RPBE ΔSCF on r2SCAN+rVV10 geometries gives a surface Ni atom (bonded to 5 Si, and to Ga of the adsorbate; 0.1 Å above the adsorbate-free surface's top heavy atom) beside reacted GaMe3 (split into CH3Ga (on Ni and Si) and 2 × CH3 (on Si)) on bare NiSi(010), in the setting Pnma, whose b is the shortest axis (coverage 0.89 per nm²) (remark: its lab check passed, but had no case like this; the thin slab distorts; the surface is metastable, as it has a lower form; other products may be lower) a core-level Ni 2p3/2 binding-energy shift (relative to the substrate's own line) of -0.63 eV.

rev-vdW-DF2//r2SCAN+rVV10 predicts that the etch step (*O)3Si(OH) + HF(g) → (*O)3SiF + H2O(g) (HF replacing OH) on α-quartz SiO2(10-10) with 7.6 vicinal silanols per nm² (1.31 nm² cell) (remark: not checked against measurements) has an adsorption energy before reaction (negative if bound) of -0.63 eV, a reaction energy (from the separated reactants to the separated products) of 0.08 eV, a reaction energy (from the separated reactants to the adsorbed products, before desorption) of -0.69 eV and a desorption energy of the gaseous product of 0.77 eV.

DD-RSH-CAM gives N on C's site in C (space group Fd-3m) a distance from the N atom to its nearest neighbour, C (charge 0) of 1.47 Å, a displacement of the N atom from the lattice site (charge 0) of 0.23 Å, a distance from the N atom to its nearest neighbour, C (charge -1) of 1.43 Å and a displacement of the N atom from the lattice site (charge -1) of 0.35 Å.

r2SCAN+rVV10//rev-vdW-DF2 predicts that Ru(EtCp)2 adsorbed on Ru(0001) precovered with 5.0 H per nm² (simulation cell of 1.59 nm² in the surface plane) (remark: the same calculation in rev-vdW-DF2 missed its lab check on clean surfaces; the search may have missed a lower arrangement of the layer) has an adsorption energy (negative if bound) of -1.80 eV and a change in adsorption energy from the clean surface (positive if weaker) of 0.04 eV.

rev-vdW-DF2//r2SCAN+rVV10 predicts that the reaction GaMe3 → C3H8Ga* + H* (by C-H scission; GaMe3 = trimethylgallium) at a full inhibitor layer of butanethiol (bound by BuSH → C4H9S* + ½ H2; 5.9 per nm²), less one molecule per cell, on bare Mo(110) surface (lateral cell area: 1.54 nm²) (remark: not checked against measurements; other bonds change too) has a reaction energy (from the separated reactants to the adsorbed products) of -0.68 eV.

transition-state theory on RPBE predicts that a single Ir adatom at an A step (with a square microfacet) of Co(0001) (remark: the same calculation in r2SCAN+rVV10 missed its lab check on barriers; only a scale, as the barrier is under 3 kT) has a rate per path of hopping on the terrace (250 °C) of 1.2e+11 s⁻¹ and a rate per path of hopping on the terrace (400 °C) of 2.1e+11 s⁻¹.

optB88-vdW//PBE0-D3(BJ) predicts that the gas-phase reaction ScCp2Cl → ScCpCl + Cp (remark: not checked against measurements) has a reaction enthalpy at 298 K of 399.7 kJ/mol.

PBE0-D3(BJ)//ωB97X-D3(BJ) predicts that the vapor-phase elimination of atomic Cl from SbFCl to give SbF (remark: not checked against measurements) has a bond dissociation energy at 0 K of 3.36 eV.

optB88-vdW//rev-vdW-DF2 gives NH adsorbed on Al/Rh-terminated RhAl(110) (remark: the same calculation in rev-vdW-DF2 missed its lab check) a formation energy (against NH3(g) and H2(g)) of -0.33 eV.

PBE0-D4//rev-vdW-DF2 gives solid CCl3F3Si (SMILES FC(F)(F)[Si](Cl)(Cl)Cl) (2 formula units per primitive cell of the C2/m molecular crystal) (remark: the same calculation in rev-vdW-DF2 missed its lab check on differences between like compounds; melting and decomposition are ignored) a log10 of the vapor pressure in Pa (-125 °C) of -2.3, a log10 of the vapor pressure in Pa (-75 °C) of 1.9, a log10 of the vapor pressure in Pa (-25 °C) of 4.3, a log10 of the vapor pressure in Pa (25 °C) of 5.9 and a sublimation temperature at a vapor pressure of 1 Torr of 202 K.

HSE06 gives a pair made of interstitial oxygen and phosphorus on the silicon site in β-Si3N4 (charge 0, spin 1/2, about Cs symmetry, nucleus: Si with 4 N at 1.73 to 1.75 Å, 3.34 Å from the atom with the most spin, mean of 2 alike) (remark: the isotropic part lacks core polarization) an isotropic ²⁹Si hyperfine coupling a of 2.31 MHz and an axial ²⁹Si hyperfine coupling b (A∥ = a + 2b) of -0.52 MHz.

PBEsol predicts that sigma-5 (210)[001] symmetric tilt grain boundary in fcc Rh with N impurity (areal solute density 1/0.81 nm⁻²) (remark: the same calculation in r2SCAN missed its lab check) has a segregation energy from an interstitial site in bulk Rh (negative if bound) (most stable site) of -1.23 eV.

r2SCAN with semicore states gives an O atom (bonded to 1 In and 2 Ga at 1.82 to 2.09 Å) in amorphous InGaZnO4 (cooled at 270 K/ps) (defect-free, quenched sample 6) (remark: such values missed their lab check; a learned potential made the glass) a quadrupole coupling C_Q of ¹⁷O of 5.29 MHz.

r2SCAN+rVV10 gives a free-standing (011) film of 8 cation layers cut from monoclinic (P21/c) HfO2 (2×1 cell, bare) (remark: the same calculation in HSE06 missed its lab check; the k-mesh can miss a band edge) an ionisation energy (from the bulk band edge, mean of both faces) of 6.37 eV.

optB88-vdW//rev-vdW-DF2 predicts that CHC* dissociation into C2* and H* on the Si-terminated C49-TiSi2(021) surface (a < c < b) (remark: not checked against measurements) has a reaction energy (each species adsorbed separately) of 0.40 eV.

r²SCAN predicts that Cu (space group No. 225) (under (111)[-1-12] shear, all other stress components relaxed) has a true shear stress (at 1.4% shear strain) of 0.55 GPa, a true shear stress (at 3.5% shear strain) of 1.50 GPa, a true shear stress (at 7% shear strain) of 3.30 GPa and a true shear stress (at 10.5% shear strain) of 5.23 GPa.

RPBE//r2SCAN+rVV10 gives the reaction Al(CH3)* + 2 F* → Al vacancy + AlF2(CH3)(g) at a top Al atom (originally bonded to 4 F and 2 O) on non-crystalline AlOF (restructured surface, 1.39 nm² supercell) (remark: not checked against measurements; one site of one small amorphous model) a desorption energy of the etch product of 2.39 eV.

r2SCAN+rVV10//rev-vdW-DF2 gives dissociation of adsorbed Al(CH3)2F into adsorbed Al(CH3)2 and an adsorbed F atom on Al-terminated γ-TiAl(110) (remark: this method puts whole depositions too far uphill; the slab's lower magnetic state isn't used) a reaction energy (each species adsorbed separately) of 0.74 eV.

r2SCAN+rVV10 predicts that layered Al-doped Pca2₁ ZrO2, Al on 12.5% of cation sites filling adjacent cation planes ⊥ b in turn, with compensating vacancies on 3.12% of O sites (Zr28Al4O62 supercell, zero stress) (remark: not checked against measurements; the polar phase is strongly distorted) has a mean optical permittivity of 4.80.

LDA predicts that a rutile cell of 16 TiO2 formula units with 2 Ti replaced with Al and 1 O atom removed (lowest-energy config. found, (101) film, ε_biaxial = +2%, SG P1, ideal rutile a, b, c axes) (remark: not checked against measurements; the rutile cell can't hold a distortion that may lower it; for one orientation of the dopants; the cell is polar, so this may be a frozen ferroelectric's response; undoped rutile TiO2 comes out much too soft; includes local shifts around the defects) has an ionic polarization from formal charges of 8.3 μC/cm².

scalar-relativistic r2SCAN predicts that an isolated pair of neutral Ag and Ba atoms (lowest electronic state found, classical scattering by the repulsive part of the potential, Ba striking Ag at rest, by laboratory energy) (remark: not checked against measurements) has a nuclear stopping cross section (at 227 eV) of 605 eV Å², a nuclear stopping cross section (at 682 eV) of 1190 eV Å², a nuclear stopping cross section (at 2273 eV) of 2300 eV Å² and a nuclear stopping cross section (at 6819 eV) of 3720 eV Å².

transition-state theory on r2SCAN+rVV10 (no better than guessing on published processes) gives the initial uptake of bis(cyclopentadienyl)dimethylhafnium after the inhibitor bis(dimethylamino)dimethylsilane (100 Pa; a full layer wherever it stays) on clean copper (111) versus OH-terminated amorphous HfO2 (6.7 OH/nm²) (precursor pressure at the surface 10 Pa) (remark: this method missed its lab check on sticking probabilities; first steps on ideal surfaces, not a film's selectivity; one patch of a glass that a learned potential made; the limits are for a further step that takes 1 s or no time; this approach missed its lab check on selectivity; uptake on Cu(111) may be too high; uptake on HfO2 is rough) a lower limit of log10 of the uptake rate on Cu(111) over that on HfO2 (150 °C) of 17.0, a lower limit of log10 of the uptake rate on Cu(111) over that on HfO2 (250 °C) of 12.6, a lower limit of log10 of the uptake rate on Cu(111) over that on HfO2 (350 °C) of 10.7, a upper limit of log10 of the uptake rate on Cu(111) over that on HfO2 (150 °C) of 21.7, a upper limit of log10 of the uptake rate on Cu(111) over that on HfO2 (250 °C) of 17.7 and a upper limit of log10 of the uptake rate on Cu(111) over that on HfO2 (350 °C) of 15.0.

binary-encounter-Bethe (BEB) theory on Hartree-Fock orbitals with an ωB97M-V threshold predicts that gaseous AsFCl2 (name: dichlorofluoroarsine) (remark: not checked against measurements) has a total electron-impact ionization cross section at 12 eV of 0.0881 Å², a total electron-impact ionization cross section at 15 eV of 0.900 Å², a total electron-impact ionization cross section at 20 eV of 3.07 Å², a total electron-impact ionization cross section at 30 eV of 6.29 Å², a total electron-impact ionization cross section at 50 eV of 9.08 Å² and a total electron-impact ionization cross section at 70 eV of 9.75 Å².

HSE06 gives Pca2₁ HfO2 with 12.5% Al on cation sites and 6.25% F on anion sites (fully relaxed Hf28Al4O60F4 supercell, one special quasi-random structure) (remark: not checked against measurements; a more distorted form of the stress-free polar phase is lower) a calculated band gap (counting any defect levels) of 6.2 eV.

RPBE ΔSCF on r2SCAN+rVV10 geometries predicts that a C atom (in C6H15O3Si; bonded to 2 H, O and C; C-O 1.45 Å, C-C 1.51 Å) of reacted Si(OEt)4 (split into C6H15O3Si (on Ir and O) and C2H5O (on Ir)) on (2×2)-O_fcc/Ir(111) at θ_O = 0.25 (coverage = 0.98/nm2) (remark: its lab check passed, but had no case like this; other products may be lower) has a core-level C 1s binding energy (from the Fermi level, calibrated to one measured line) of 285.73 eV.

r2SCAN+rVV10 gives the reaction Mo(NtBu)2(NMe2)2 → Mo(NtBu)2(NMe2)* + NMe2* (with further changes of bonds; Mo(NtBu)2(NMe2)2 = bis(tert-butylimido)bis(dimethylamido)molybdenum) on Cu2O(100) with 5.6 bridging OH per nm² (a model of copper's native oxide) (1.43 nm² cell) (remark: not checked against measurements; other bonds change too) a reaction energy (from the separated reactants to the adsorbed products, with the surface annealed) of -1.84 eV.

rev-vdW-DF2 predicts that Mo(HCl)(NH)Cl adsorbed on Mo/N-terminated β-Mo2N(001) (remark: this method missed its lab check; some starts fell apart, so it may be short-lived) has a formation energy (against Mo(s), HCl(g), NH3(g) and H2(g)) of -2.11 eV.

scalar-relativistic Hartree-Fock gives the Sr + Tl system (two neutral atoms in free space) (b = 0 trajectory on the lowest electronic state found, as a function of relative translational energy) (remark: not checked against measurements; lacks spin-orbit coupling, which matters here) a distance of closest approach (at 1 eV) of 2.624 Å, a distance of closest approach (at 3 eV) of 2.316 Å, a distance of closest approach (at 10 eV) of 1.944 Å, a distance of closest approach (at 30 eV) of 1.599 Å and a distance of closest approach (at 100 eV) of 1.254 Å.

B3LYP-D4/C-PCM with no outer waters gives the aqueous [As(H3SiO4)(OH)2] complex (trigonal pyramidal, singlet, ligand bound by 1 O, protonated at O ×3; ligand, in any protonation state: silicate) a O-H bond length of the most positive H of 0.969 Å, a zero-point energy of 196.5 kJ/mol and a coordination number of As of 3.

PBEsol predicts that YAgSi (space group No. 189) (geometry optimized at the r²SCAN level) has a product ρλ of resistivity and mean free path (constant mean free path, along a) of 104 ×10⁻¹⁶ Ω m², a product ρλ of resistivity and mean free path (constant mean free path, along c) of 49.1 ×10⁻¹⁶ Ω m² and a product ρλ of resistivity and mean free path (constant mean free path, from the conductivity's mean over directions) of 75.6 ×10⁻¹⁶ Ω m².

HSE06 band edges on the r2SCAN+rVV10 line-up gives an orthorhombic (Pca2_1) Hf0.5Zr0.5O2(001) ferroelectric capacitor with Mo(110) electrodes at zero bias (8 cation planes thick, ordered alloy, bcc Mo strained to fit the film, abrupt single-domain model, polarization counted from cubic fluorite, with 1/6 O removed for each outermost cation at its top interface, polarized away from the top interface) (remark: this method missed its lab check) an electron barrier (interface that the polarization points away from) of 2.11 eV, an electron barrier (interface that the polarization points toward) of 1.85 eV, a hole barrier (interface that the polarization points away from) of 3.66 eV and a hole barrier (interface that the polarization points toward) of 3.92 eV.

PBEsol ΔSCF on HSE06 geometries predicts that an O atom (bonded to 2 Si at 1.61 to 1.62 Å with an angle of 137°; 4.0 Å from the defect's centre; 2.1 Å into the amorphous SiO2 from the SiO2/HfO2 interface nearest the channel's upper face) at interstitial H (charge -1; 2.2 Å into the amorphous SiO2 from the Si0.75Ge0.25/SiO2 interface at the channel's upper face) in a stack of Si0.75Ge0.25(001) channel strained to Si with HfO2/SiO2 as gate dielectric (remark: atoms' shifts narrowly missed their lab check; one small model of the interface; the alloy is an ordered stand-in; includes a wider rearrangement of the stack; atoms move off their sites) has a core-level O 1s binding-energy shift (relative to the same atom without the defect) of -0.09 eV, an initial-state part of the O 1s shift (relative to the same atom without the defect) of -0.09 eV and a final-state (screening) part of the O 1s shift (relative to the same atom without the defect) of 0.00 eV.